DFT results

| formula | space group | system | theory | remark | result |
|---|---|---|---|---|---|
| pyridine adsorbed on fluorinated bixbyite In2O3(111), with 3.4 bridging F per nm² | - | coverage 0.56 per nm², intact | HSE06-D3//r²SCAN+rVV10 | not checked against measurements | adsorption energy E_ads (negative = exothermic) -1.49 eV |
| surface step Ni(CH₂CHCH₂)₂* + H* ⟶ Ni(CH₂CHCH₂)* + CH₃CHCH₂* on NiSi₂(111) terminated by Si | - | - | rev-vdW-DF2 | this method missed its lab check; the saddle is only one stage's, and another may be higher; DFT didn't follow the whole path | activation energy relative to the separately adsorbed reactants 0.65 eV |
| an isolated pair of neutral Sn and La atoms | - | lowest electronic state found, relative to the separate atoms | scalar-relativistic CCSD(T) | not checked against measurements | E_int at R = 1 Å 312.7 eV; E_int at R = 1.1 Å 206.6 eV; E_int at R = 1.2 Å 140.4 eV; E_int at R = 1.3 Å 97.32 eV; E_int at R = 1.4 Å 67.99 eV; E_int at R = 1.5 Å 47.36 eV |
| gas-phase dissociative ionization e⁻ + Mo(NtBu)2H2 → Mo(NtBu)2H⁺ + H + 2 e⁻ | - | - | r²SCAN-D4//ωB97X-D3(BJ) | not checked against measurements | 0 K thermochemical threshold energy 9.51 eV |
| the reaction AlHCl2* → AlCl2* + H* on Rh(111) | - | - | rev-vdW-DF2 | this method puts whole depositions too far uphill | reaction energy with each species adsorbed separately -0.04 eV |
| GaAs | F-43m | Ga-site Zn in the core of the 30° Ga-core Shockley partial, Burgers vector 1/6⟨112⟩, line along ⟨110⟩, glide plane (111), core structure: glide set, with its core atoms paired along the line, one defect per 16.0 Å of line | HSE06 on r²SCAN geometries | the same calculation in r2SCAN missed its lab check in Si; includes the potential of a charged line, which depends on the cell | binding energy to the dislocation (positive = attractive) for a mid-gap Fermi level, charge state +1 at the core and -1 in the bulk 0.30 eV; binding energy to the dislocation in charge state -1 (positive = attractive) 0.02 eV |
| alpha-GaN | - | B-H pair (B_Ga–Hᵢ), charge +1, Cs symmetry | r²SCAN | - | H–N bond length at the defect 1.011 Å; d(H···N) from the defect H to the closest acceptor it faces 2.381 Å; average distance between the defect B atom and 3 neighboring N atoms 1.525 Å; total spin magnetic moment 0 Bohr magnetons |
| amorphous Al2SiO5 | - | one H2O molecule, at one cell's bottleneck, centred 1.8 Å from the nearest atom of the undisturbed glass, closest contact H to O 1.56 Å | transition-state theory on r²SCAN+rVV10 | not checked against measurements; a learned potential made the glass; bonds of the glass change; for the intact gas, which may also react with the glass; uncertain by an order of magnitude or more; a real film may be far more permeable | cell-specific log10 permeability (mol/(m s Pa), dilute gas, T = 200 °C) -24.4; cell-specific log10 permeability (mol/(m s Pa), dilute gas, T = 400 °C) -21.8; cell-specific log10 permeability (mol/(m s Pa), dilute gas, T = 900 °C) -19.0 |
| otherwise clean Si(001)-2x1 strained in plane by +3.0% | - | reaction SiH2Cl* → SiH2* + Cl* (decomposition of an adsorbed fragment; the group's Cl moves to a surface Si atom that is three or more bonds from its site, and its Si atom bonds to a surface Si atom that is two bonds from its site) at the two atoms of one dimer (Si-SiH2Cl and Si-Cl), 2.51 nm² cell | rev-vdW-DF2//r²SCAN+rVV10 | not checked against measurements; a bare dimer is flat rather than buckled in some state; on this stretched face a flat dimer may be lower | E_rxn to the product, at the best site located -0.70 eV |
| (0001) face of beta-Si₃N₄ bearing 6.0 fluorine atoms and 6.0 NH groups per square nanometer | - | etch step (*N)2(*NH)SiF + HF(g) + HF(g) → (*N)2SiF2···*NH2 + HF(g) (HF adding across the Si-N back bond (to *NH), with a second HF as the proton's relay), 1.50 nm² cell | r²SCAN+rVV10 | - | final-state length of the newly formed Si–F bond 1.66 Å; final-state length of the newly formed N–H bond 1.02 Å |
| Zn₀.₆₇Mg₀.₃₃O (wurtzite), Y content 4.17% of cation sites, compensating cation vacancies 2.08% of cation sites | - | stress-free, one quasi-random Zn29Mg16Y2O48 cell | HSE | not checked against measurements | ε_11^S (static, ⊥ c) 7.13; static dielectric constant along c at fixed strain 9.33 |
| single Mo adatom on Mo(110) with 25% of the surface-layer atoms replaced by Co | - | - | RPBE | not checked against measurements; the added element's arrangement is assumed | surface migration energy by the hopping mechanism, easiest direction 0.893 eV; activation energy for adatom exchange with a surface atom 1.020 eV |
| solid Ti(mmp)2(OtBu)2 | - | molecular crystal, space group P212121, 4 formula units per primitive cell, hypothetical packing copied from the Hf analogue, an ordered model of a disordered crystal | rev-vdW-DF2 | - | average titanium–oxygen bond length 2.044 Å; shortest intermolecular hydrogen–hydrogen contact distance 2.14 Å; shortest intermolecular C···H distance 2.84 Å; shortest intermolecular O···H distance 2.63 Å |
| amorphous InGaZnO4 (cooled at 270 K/ps) | - | O atom (bonded to 1 In, 1 Ga and 1 Zn; 3.34 Å from the defect) at an O vacancy (charge 0; the missing O was bonded to 1 In, 1 Ga and 2 Zn; nearest metals Ga at 1.5 Å, In at 1.9 Å, Zn at 2.2 Å, Zn at 2.5 Å and In at 3.5 Å) | LAK on r²SCAN geometries | such values missed their lab check; a learned potential made the glass | NQCC C_Q for ¹⁷O 5.21 MHz |
| parallel-stacked bilayer InSe in the AbbA BccB configuration | - | at -2% biaxial strain, sites lettered from the bottom, anions in capitals | rev-vdW-DF2 | not checked against measurements | valence-band maximum (VBM) vs. vacuum above the slab -5.952 eV; conduction-band minimum (CBM) measured from the upper-surface vacuum level -4.686 eV |
| Re(0001) whose terrace holds 1.0 F atoms per nm² | - | etch step *ReF2 + *F → ReF3(g) (the Re is an adatom, and takes F from the terrace), 1.05 nm² cell | rev-vdW-DF2//r²SCAN+rVV10 | not checked against measurements | energy of reaction to the adsorbed products, desorption energy not included -0.03 eV |
| bare Cu(111) | - | reaction Ta(NMe2)5 → C10H29N5Ta* + H* (by C-H scission; Ta(NMe2)5 = pentakis(dimethylamido)tantalum), 0.88 nm² cell, gas at 10 Pa | transition-state theory on rev-vdW-DF2//r²SCAN+rVV10 | this method missed its lab check on sticking probabilities; assumes that the H is carried off; crowded by its periodic images | log₁₀ of the net reaction rate per surface site (s⁻¹) at 150 °C, side reactions ignored 3.2; log₁₀ of the net reaction rate per surface site (s⁻¹) at 250 °C, side reactions ignored 2.3; log₁₀ of the net reaction rate per surface site (s⁻¹) at 350 °C, side reactions ignored 1.7; log₁₀ of the net reaction rate per surface site (s⁻¹) at 450 °C, side reactions ignored 1.2 |
| CuAl | C2/m | 0.2 at.% excess Al, cell with β = 125° | RPBE + transition-state theory with r²SCAN vibrations | the same calculation in r2SCAN missed its lab check on diffusion in compounds; leaves out a mechanism that could be faster; a lower path may exist | diffusion activation energy Q of Al along [100] for net transport, not tracer diffusion, at 300 °C 1.56 eV; log10 D_Al (cm²/s) at 100 °C, ∥ a, net transport, not tracer -21.2; log10 D_Al (cm²/s) at 300 °C, ∥ a, net transport, not tracer -15.2; log10 D_Al (cm²/s) at 400 °C, ∥ a, net transport, not tracer -13.1 |
| Al-substituted rutile TiO₂ with interstitial hydrogen (8-f.u. supercell, 1 Al_Ti, 1 H_i) | - | lowest arrangement found, (001) film at 0% biaxial strain, space group P1, the ideal rutile cell's axes a ≤ b | GGA-PBEsol | not checked against measurements | cell length a 4.526 Å; b 4.648 Å; unit-cell edge length c 2.935 Å; V/f.u. 30.87 Å3; max(abs(α − 90°), abs(β − 90°), abs(γ − 90°)) 0.8 degrees |
| AlBrCl3 adsorbed on Al/Sc-terminated Al3Sc(111) | - | - | r²SCAN+rVV10//rev-vdW-DF2 | the same calculation in rev-vdW-DF2 missed its lab check | formation energy (reference phases: Al(s), HBr(g), HCl(g), H₂(g)) -6.20 eV |
| layered hexagonal phase of GaN with a gadolinium cation fraction of 16.7%, constrained to stay flat | - | clamped to the wurtzite phase's (0001) plane at +3% biaxial strain, one quasi-random Ga40Gd8N48 cell | r²SCAN | not checked against measurements | a-axis lattice parameter 3.397 Å; cell parameter c 4.923 Å |
| Al(CH₃)₃Cl on Al/Ni-terminated NiAl(110) | - | - | rev-vdW-DF2 | - | d_min(C–Al), adsorbate C to surface Al 2.10 Å; d_min(Cl–Al), adsorbate Cl to surface Al 2.54 Å; longest aluminum-carbon bond length in the adsorbate 2.31 Å; Al–Cl bond length in the adsorbate 2.29 Å |
| bare amorphous Al₂O₃ substrate | - | surface Al atom (bonded to 5 O; 2.4 Å below the adsorbate-free surface's top heavy atom) beside reacted AlMe2Cl (split into C2H6Al (on Al and O) and Cl (on Al)), coverage 0.90 per nm² | PBEsol ΔSCF on r²SCAN+rVV10 geometries | its lab check passed, but had no case like this; one small patch, and a learned potential made the glass; other products may be lower | Al 2p3/2 core-level shift with respect to the substrate line 0.04 eV |
| BN | F-43m | F in an interstitial position (Fᵢ), charge -1, no free-carrier scattering, 1e20 defects/cm³ | r²SCAN + T-matrix and Boltzmann transport | this method missed its lab check on dopants that give free carriers; the defect's scattering is probably a little low | relative reduction in κ_ph (300 K) 58 %; extra thermal resistivity at T = 300 K 1.7 m K/kW |